MgO(100) slab with 11.4 HCl per nm² adsorbed on its originally bare surface, cell area 1.41 nm² by r²SCAN+rVV10 (remark: a rebuilt layer, which a real surface needn't reach) -> mean net atomic charge (Bader) before modification, surface O that gains 1 added H neighbors -1.74 e, q_O from Bader analysis, averaged over surface O with 1 bonded added H, after modification -1.50 e, average initial length of the O–Mg back bonds left unbroken by the modification, for surface O atoms that bond to 1 added H 2.104 Å, post-modification average O–Mg back-bond distance (unbroken bonds) at surface O sites with 1 added H 2.097 Å
GaN(0001), with OH on three in four of the top Ga atoms and H2O on the rest, after adsorbing 3.8 HF per nm², 1.05 nm² cell by r²SCAN+rVV10 (remark: a rebuilt layer, which a real surface needn't reach; the polar slab has an unscreened field; the starting surface has a lower form) -> pre-modification mean Bader charge, lifted surface Ga bonded to 3 added F 1.74 e, average Bader atomic charge after the modification, for lifted surface Ga bonded to 3 of the added F 2.11 e
initially bare RuAl(110), after adsorbing 16.0 N per nm², 1.00 nm² cell by r²SCAN+rVV10 (remark: a rebuilt layer, which a real surface needn't reach; r2SCAN+rVV10's magnetism here may be an artefact) -> mean net atomic charge (Bader) before modification, surface Al that gains 1 added N neighbors 2.16 e, q_Al from Bader analysis, averaged over surface Al with 1 bonded added N, after modification 2.22 e, average initial length of the Al–Ru back bonds left unbroken by the modification, for surface Al atoms that bond to 1 added N 2.573 Å, post-modification average Al–Ru back-bond distance (unbroken bonds) at surface Al sites with 1 added N 2.656 Å
β-Si3N4(0001) surface with NH2 and NH densities of 6.0 and 6.0 per nm², after 4.0 HCl per nm² were adsorbed, cell area 1.50 nm² by r²SCAN+rVV10 -> mean net atomic charge (Bader) before modification, surface Si that gains 1 added Cl neighbors 3.22 e, q_Si from Bader analysis, averaged over surface Si with 1 bonded added Cl, after modification 3.18 e, average initial length of the Si–N back bonds left unbroken by the modification, for surface Si atoms that bond to 1 added Cl 1.723 Å, post-modification average Si–N back-bond distance (unbroken bonds) at surface Si sites with 1 added Cl 1.708 Å
4H-SiC(0001), with one H on each top Si atom, after adsorbing 2.0 HCl per nm², cell area 0.98 nm² by r²SCAN+rVV10 (remark: a rebuilt layer, which a real surface needn't reach; on the hexagonally stacked one of this polytype's two terraces) -> pre-modification mean Bader charge, lifted surface Si bonded to 1 added H 2.87 e, average Bader atomic charge after the modification, for lifted surface Si bonded to 1 of the added H 2.08 e
initially clean monoclinic HfO2(-111) with 5.3 HF per nm² adsorbed, cell area 1.31 nm² by r²SCAN+rVV10 (remark: a rebuilt layer, which a real surface needn't reach) -> mean net atomic charge (Bader) before modification, surface O that gains 2 added H neighbors -1.25 e, q_O from Bader analysis, averaged over surface O with 2 bonded added H, after modification -1.23 e, average initial length of the O–Hf back bonds left unbroken by the modification, for surface O atoms that bond to 2 added H 1.969 Å, post-modification average O–Hf back-bond distance (unbroken bonds) at surface O sites with 2 added H 2.243 Å
initially unpassivated molybdenum (110) surface with fluorine adsorbed to an areal density of 21.5 atoms/nm², cell area 0.84 nm² by r²SCAN+rVV10 (remark: a rebuilt layer, which a real surface needn't reach) -> pre-modification mean Bader charge, lifted surface Mo bonded to 6 added F -0.07 e, average Bader atomic charge after the modification, for lifted surface Mo bonded to 6 of the added F 3.02 e
hydroxylated m-ZrO2 (-111) surface, bridging OH density 4.5 nm⁻², following replacement of 0.8 OH nm⁻² by F, cell area 1.33 nm² by r²SCAN+rVV10 -> mean net atomic charge (Bader) before modification, surface Zr that gains 1 added F neighbors 2.67 e, q_Zr from Bader analysis, averaged over surface Zr with 1 bonded added F, after modification 2.71 e, average initial length of the Zr–O back bonds left unbroken by the modification, for surface Zr atoms that bond to 1 added F 2.177 Å, post-modification average Zr–O back-bond distance (unbroken bonds) at surface Zr sites with 1 added F 2.194 Å
silicon (111), monolayer hydrogen-terminated (one H per top Si atom), after 7.8 H per nm² are replaced by fluorine, cell area 1.15 nm² by r²SCAN+rVV10 -> mean net atomic charge (Bader) before modification, surface Si that gains 1 added F neighbors 0.67 e, q_Si from Bader analysis, averaged over surface Si with 1 bonded added F, after modification 0.88 e, mean d(Si–Si) of intact back bonds, pre-modification, surface Si receiving 1 added F 2.346 Å, average length of the unbroken Si–Si back bonds after surface modification, for surface Si atoms with 1 added F attached 2.344 Å
OH-terminated α-cristobalite SiO2(101) (4.9 single Si-OH per nm²) after uptake of 4.9 HCl per nm², cell area 1.63 nm² by r²SCAN+rVV10 -> mean net atomic charge (Bader) before modification, surface O that gains 2 added H neighbors -1.46 e, q_O from Bader analysis, averaged over surface O with 2 bonded added H, after modification -1.25 e
initially bare Al(111), after adsorbing 3.6 H per nm², 0.83 nm² cell by r²SCAN+rVV10 -> mean net atomic charge (Bader) before modification, surface Al that gains 1 added H neighbors 0.01 e, q_Al from Bader analysis, averaged over surface Al with 1 bonded added H, after modification 0.40 e, mean d(Al–Al) of intact back bonds, pre-modification, surface Al receiving 1 added H 2.833 Å, average length of the unbroken Al–Al back bonds after surface modification, for surface Al atoms with 1 added H attached 2.854 Å
surface obtained from fluorinated wurtzite ZnO(0001) (bridging F density 5.6 nm⁻²) by substituting 2 F per O at a density of 1.8 O nm⁻², cell area 1.08 nm² by r²SCAN+rVV10 (remark: a rebuilt layer, which a real surface needn't reach; the polar slab has an unscreened field) -> mean net atomic charge (Bader) before modification, surface Zn that gains 1 added F neighbors 1.33 e, q_Zn from Bader analysis, averaged over surface Zn with 1 bonded added F, after modification 1.38 e, average intact back-bond distance to F and O prior to modification, for surface Zn subsequently coordinated by 1 added F 2.020 Å, average length of intact back bonds to F and O after modification, for surface Zn bonded to 1 added F 2.022 Å
2D MoS2 (one monolayer thick) after uptake of 11.5 F atoms per nm², cell area 1.40 nm² by r²SCAN+rVV10 (remark: a rebuilt layer, which a real surface needn't reach; its electronic state is in doubt) -> pre-modification mean Bader charge, lifted surface Mo bonded to 4 added F 1.33 e, average Bader atomic charge after the modification, for lifted surface Mo bonded to 4 of the added F 2.28 e, mean bond length before surface treatment for the retained back bonds to sulfur of a lifted surface molybdenum atom binding 4 added F 2.403 Å, average length of the remaining back bonds to S on the modified surface, for lifted surface Mo binding 4 added F 2.323 Å
initially unpassivated rhodium (100) surface with oxygen adsorbed to an areal density of 27.9 atoms/nm², cell area 1.15 nm² by r²SCAN+rVV10 (remark: a rebuilt layer, which a real surface needn't reach; its electronic state is in doubt) -> mean net atomic charge (Bader) before modification, surface Rh that gains 6 added O neighbors -0.04 e, q_Rh from Bader analysis, averaged over surface Rh with 6 bonded added O, after modification 1.43 e, mean d(Rh–Rh) of intact back bonds, pre-modification, surface Rh receiving 6 added O 2.675 Å, average length of the unbroken Rh–Rh back bonds after surface modification, for surface Rh atoms with 6 added O attached 2.859 Å
rearranged fluorinated β-Ga2O3(010) (terminal F and μ-F) + 4.4 adsorbed HF/nm², cell area 1.37 nm² by r²SCAN+rVV10 (remark: a rebuilt layer, which a real surface needn't reach) -> mean net atomic charge (Bader) before modification, surface Ga that gains 1 added F neighbors 2.07 e, q_Ga from Bader analysis, averaged over surface Ga with 1 bonded added F, after modification 2.12 e, average intact back-bond distance to F and O prior to modification, for surface Ga subsequently coordinated by 1 added F 1.950 Å, average length of intact back bonds to F and O after modification, for surface Ga bonded to 1 added F 1.952 Å
GaAs(110) slab with 2.2 HF per nm² adsorbed on its originally bare surface, cell area 1.35 nm² by r²SCAN+rVV10 -> mean net atomic charge (Bader) before modification, surface Ga that gains 1 added F neighbors 0.68 e, q_Ga from Bader analysis, averaged over surface Ga with 1 bonded added F, after modification 1.15 e, average initial length of the Ga–As back bonds left unbroken by the modification, for surface Ga atoms that bond to 1 added F 2.416 Å, post-modification average Ga–As back-bond distance (unbroken bonds) at surface Ga sites with 1 added F 2.456 Å
rearranged configuration of the OH-covered amorphous InGaZnO4 surface after exchange of 6.9 OH groups per nm² for Br, cell area 1.16 nm² by r²SCAN+rVV10 (remark: a rebuilt layer, which a real surface needn't reach; one patch of a glass that a learned potential made) -> mean net atomic charge (Bader) before modification, surface In that gains 3 added Br neighbors 1.98 e, q_In from Bader analysis, averaged over surface In with 3 bonded added Br, after modification 1.73 e, average initial length of the In–O back bonds left unbroken by the modification, for surface In atoms that bond to 3 added Br 2.195 Å, post-modification average In–O back-bond distance (unbroken bonds) at surface In sites with 3 added Br 2.172 Å
Cl/AlN(10-10) with 4.3 Cl atoms nm⁻² adsorbed on the originally clean surface, cell area 0.93 nm² by r²SCAN+rVV10 (remark: a rebuilt layer, which a real surface needn't reach) -> mean net atomic charge (Bader) before modification, surface Al that gains 1 added Cl neighbors 2.46 e, q_Al from Bader analysis, averaged over surface Al with 1 bonded added Cl, after modification 2.49 e, average initial length of the Al–N back bonds left unbroken by the modification, for surface Al atoms that bond to 1 added Cl 1.843 Å, post-modification average Al–N back-bond distance (unbroken bonds) at surface Al sites with 1 added Cl 1.881 Å
initially unpassivated palladium (110) surface with chlorine adsorbed to an areal density of 4.7 atoms/nm², cell area 0.86 nm² by r²SCAN+rVV10 (remark: its electronic state is in doubt; r2SCAN+rVV10's magnetism here may be an artefact) -> mean net atomic charge (Bader) before modification, surface Pd that gains 1 added Cl neighbors -0.02 e, q_Pd from Bader analysis, averaged over surface Pd with 1 bonded added Cl, after modification 0.17 e, mean d(Pd–Pd) of intact back bonds, pre-modification, surface Pd receiving 1 added Cl 2.707 Å, average length of the unbroken Pd–Pd back bonds after surface modification, for surface Pd atoms with 1 added Cl attached 2.748 Å
Br-adsorbed Ge(100) (θ = 6.3 Br/nm², clean starting surface: p(2×2), buckled dimers), cell area 1.28 nm² by r²SCAN+rVV10 -> mean net atomic charge (Bader) before modification, surface Ge that gains 1 added Br neighbors 0.07 e, q_Ge from Bader analysis, averaged over surface Ge with 1 bonded added Br, after modification 0.42 e, mean d(Ge–Ge) of intact back bonds, pre-modification, surface Ge receiving 1 added Br 2.500 Å, average length of the unbroken Ge–Ge back bonds after surface modification, for surface Ge atoms with 1 added Br attached 2.471 Å
initially unpassivated iridium (111) surface with fluorine adsorbed to an areal density of 23.6 atoms/nm², cell area 0.76 nm² by r²SCAN+rVV10 (remark: a rebuilt layer, which a real surface needn't reach) -> pre-modification mean Bader charge, lifted surface Ir bonded to 6 added F -0.07 e, average Bader atomic charge after the modification, for lifted surface Ir bonded to 6 of the added F 2.35 e
initially bare bixbyite Y2O3(111), after adsorbing 4.6 HF per nm², 1.94 nm² cell by r²SCAN+rVV10 (remark: a rebuilt layer, which a real surface needn't reach) -> mean net atomic charge (Bader) before modification, surface O that gains 1 added H neighbors -1.46 e, q_O from Bader analysis, averaged over surface O with 1 bonded added H, after modification -1.35 e, average initial length of the O–Y back bonds left unbroken by the modification, for surface O atoms that bond to 1 added H 2.207 Å, post-modification average O–Y back-bond distance (unbroken bonds) at surface O sites with 1 added H 2.490 Å
TiN(111), with a full layer of O in the places of the next N, after adsorbing 9.7 Cl per nm², cell area 0.93 nm² by r²SCAN+rVV10 (remark: a rebuilt layer, which a real surface needn't reach) -> mean net atomic charge (Bader) before modification, surface Ti that gains 1 added Cl neighbors 2.09 e, q_Ti from Bader analysis, averaged over surface Ti with 1 bonded added Cl, after modification 2.09 e, mean length of the intact back bonds to N, O before the modification (surface Ti bonded to 1 Cl of the added atoms) 2.058 Å, mean length of the intact back bonds to N, O after the modification (surface Ti bonded to 1 Cl of the added atoms) 2.013 Å
a rearranged form of amorphous Al2O3 with F, after adsorbing 5.4 HF per nm², 1.11 nm² cell by r²SCAN+rVV10 (remark: a rebuilt layer, which a real surface needn't reach; one patch of a glass that a learned potential made) -> mean net atomic charge (Bader) before modification, surface Al that gains 1 added F neighbors 2.59 e, q_Al from Bader analysis, averaged over surface Al with 1 bonded added F, after modification 2.61 e, average intact back-bond distance to F and O prior to modification, for surface Al subsequently coordinated by 1 added F 1.807 Å, average length of intact back bonds to F and O after modification, for surface Al bonded to 1 added F 1.850 Å
initially bare Si0.5Ge0.5(100), with buckled dimers (p(2×2)), after adsorbing 0.8 HF per nm², cell area 1.23 nm² by r²SCAN+rVV10 (remark: one random arrangement of the alloy) -> mean net atomic charge (Bader) before modification, surface Si that gains 1 added F neighbors -0.15 e, q_Si from Bader analysis, averaged over surface Si with 1 bonded added F, after modification 0.87 e, initial average length of the back bonds to germanium and silicon left intact by the modification, for surface silicon that binds 1 of the introduced fluorine atoms 2.370 Å, average length of intact back bonds to Ge and Si after modification, for surface Si bonded to 1 added F 2.396 Å
HCl/TiO2(110) (rutile, 0.9 molecules nm⁻² adsorbed on the clean surface), cell area 1.15 nm² by r²SCAN+rVV10 (remark: sensitive to the slab's thickness) -> mean net atomic charge (Bader) before modification, surface Ti that gains 1 added Cl neighbors 2.33 e, q_Ti from Bader analysis, averaged over surface Ti with 1 bonded added Cl, after modification 2.32 e, average initial length of the Ti–O back bonds left unbroken by the modification, for surface Ti atoms that bond to 1 added Cl 1.911 Å, post-modification average Ti–O back-bond distance (unbroken bonds) at surface Ti sites with 1 added Cl 1.995 Å
rearranged form of bare C54-TiSi2(001), after adsorbing 0.6 H per nm², cell area 1.57 nm² by r²SCAN+rVV10 -> mean net atomic charge (Bader) before modification, surface Ti that gains 1 added H neighbors 1.26 e, q_Ti from Bader analysis, averaged over surface Ti with 1 bonded added H, after modification 1.27 e, average initial length of the Ti–Si back bonds left unbroken by the modification, for surface Ti atoms that bond to 1 added H 2.609 Å, post-modification average Ti–Si back-bond distance (unbroken bonds) at surface Ti sites with 1 added H 2.642 Å
initially bare α-MoO3(010) with 3.1 × 10¹⁴ O atoms/cm² each replaced by 2 F, cell area 1.29 nm² by r²SCAN+rVV10 (remark: a rebuilt layer, which a real surface needn't reach; the slab may be too thin) -> mean net atomic charge (Bader) before modification, surface Mo that gains 1 added F neighbors 2.80 e, q_Mo from Bader analysis, averaged over surface Mo with 1 bonded added F, after modification 2.83 e, average initial length of the Mo–O back bonds left unbroken by the modification, for surface Mo atoms that bond to 1 added F 1.943 Å, post-modification average Mo–O back-bond distance (unbroken bonds) at surface Mo sites with 1 added F 1.927 Å
S/NiAl(110) with 8.7 S atoms nm⁻² adsorbed on the originally clean surface, cell area 0.92 nm² by r²SCAN+rVV10 (remark: a rebuilt layer, which a real surface needn't reach) -> mean net atomic charge (Bader) before modification, surface Al that gains 1 added S neighbors 1.51 e, q_Al from Bader analysis, averaged over surface Al with 1 bonded added S, after modification 1.97 e, average initial length of the Al–Ni back bonds left unbroken by the modification, for surface Al atoms that bond to 1 added S 2.510 Å, post-modification average Al–Ni back-bond distance (unbroken bonds) at surface Al sites with 1 added S 2.487 Å
initially bare Ni(111), after adsorbing 9.6 S per nm², 0.62 nm² cell by r²SCAN+rVV10 (remark: a rebuilt layer, which a real surface needn't reach; its electronic state is in doubt) -> pre-modification mean Bader charge, lifted surface Ni bonded to 3 added S -0.04 e, average Bader atomic charge after the modification, for lifted surface Ni bonded to 3 of the added S 0.43 e, mean length before the modification step of the back bonds to nickel that remain intact, at a lifted surface nickel atom bonded to 3 of the added sulfur atoms 2.450 Å, avg. d(Ni–Ni) of intact backbonds after modification (lifted surface Ni bound to 3 added S) 2.546 Å
initially unpassivated copper (110) surface with nitrogen adsorbed to an areal density of 8.4 atoms/nm², cell area 0.72 nm² by r²SCAN+rVV10 (remark: a rebuilt layer, which a real surface needn't reach) -> pre-modification mean Bader charge, lifted surface Cu bonded to 2 added N -0.01 e, average Bader atomic charge after the modification, for lifted surface Cu bonded to 2 of the added N 0.51 e, mean length before the modification step of the back bonds to copper that remain intact, at a lifted surface copper atom bonded to 2 of the added nitrogen atoms 2.483 Å, avg. d(Cu–Cu) of intact backbonds after modification (lifted surface Cu bound to 2 added N) 2.626 Å
hydroxylated rutile SnO2(110), with 4.7 terminal OH and 4.7 bridging OH per nm², after adsorbing 3.1 HCl per nm², 1.29 nm² cell by r²SCAN+rVV10 (remark: sensitive to the slab's thickness) -> mean net atomic charge (Bader) before modification, surface Sn that gains 1 added Cl neighbors 2.60 e, q_Sn from Bader analysis, averaged over surface Sn with 1 bonded added Cl, after modification 2.54 e, average initial length of the Sn–O back bonds left unbroken by the modification, for surface Sn atoms that bond to 1 added Cl 2.078 Å, post-modification average Sn–O back-bond distance (unbroken bonds) at surface Sn sites with 1 added Cl 2.074 Å